First-principles data

r²SCAN+rVV10 run on KNbB2O6 in #8 finished: volume = 13.6 Å³ per atom